With hybrid DFT (HSE06), we obtain for Sc₄MoIr₃ [I4/mmm] (remark: doubtful) a lowest zone-center optical phonon frequency (negative if imaginary) of -179.7 cm⁻¹. Calculations on L12 UAl₃ (+2.25% [001] uniaxial strain) with hybrid DFT (HSE06) (remark: not the ground state; doubtful) yield a lowest zone-center optical phonon frequency (negative if imaginary) of 151.5 cm⁻¹. Calculations on Cs2TeCl4Br2 [I4/mmm] with DFT (PBEsol) yield a lowest zone-center optical phonon frequency (negative if imaginary) of 29.19 cm⁻¹, a mean clamped-ion dielectric constant of 3.664, an orientationally averaged refractive index in the long-wavelength limit of 1.914 and a signed birefringence (nε − nω) of 0.099. With DFT (PBEsol), we obtain for CuHg₂InS₄ [Pmn2₁] a lowest zone-center optical phonon frequency (negative if imaginary) of 26.13 cm⁻¹. With PET-OMat-S+D3(BJ) (machine-learned potential), we obtain for CdZnSe₂ [P3m1] a lowest zone-center optical phonon frequency (negative if imaginary) of 39.04 cm⁻¹. Calculations on Ge2Zn2STe3 [P4/mmm] with SevenNet-0 (machine-learned potential) yield a lowest zone-center optical phonon frequency (negative if imaginary) of -170.0 cm⁻¹. With DFT (PBEsol), we obtain for Y₃P₂ [R-3m] a lowest zone-center optical phonon frequency (negative if imaginary) of 86.94 cm⁻¹. With DFT (PBEsol), we obtain for AlNbO₄ [P2₁2₁2] ((100)-plane biaxial strain: +1%, cell clamped out of plane) a lowest zone-center optical phonon frequency (negative if imaginary) of 124.2 cm⁻¹, a mean clamped-ion dielectric constant of 5.533 and an orientationally averaged refractive index in the long-wavelength limit of 2.352. Calculations on FeCo2Rh [C2/m] with PET-OMat-S (machine-learned potential) yield a lowest zone-center optical phonon frequency (negative if imaginary) of 130.6 cm⁻¹. With DFT (PBEsol), we obtain for Ti₃Pt₄Bi₄ [I-42m] a lowest zone-center optical phonon frequency (negative if imaginary) of 63.51 cm⁻¹. With PET-OMAD-S (machine-learned potential), we obtain for W2Mo2P5As3 [Cm] a lowest zone-center optical phonon frequency (negative if imaginary) of 114.8 cm⁻¹. Calculations on MnZn₂ [P4/mmm] with DFT (PBEsol) (remark: not the ground state) yield a lowest zone-center optical phonon frequency (negative if imaginary) of 42.05 cm⁻¹. With SevenNet-0 (machine-learned potential), we obtain for Fe₆Mn₃PdNi₂ [P4/mmm] a lowest zone-center optical phonon frequency (negative if imaginary) of 53.20 cm⁻¹. With PET-MAD-S 1.6 (machine-learned potential), we obtain for Rh4CuAl3 [R-3m] a lowest zone-center optical phonon frequency (negative if imaginary) of 127.5 cm⁻¹. Calculations on TaRuNiPt [Pmmm] with SevenNet-0 (machine-learned potential) yield a lowest zone-center optical phonon frequency (negative if imaginary) of 76.08 cm⁻¹. With MACE-MPA-0 (machine-learned potential), we obtain for Sr₂Ag₂PSb [P-6m2] a lowest zone-center optical phonon frequency (negative if imaginary) of 48.33 cm⁻¹.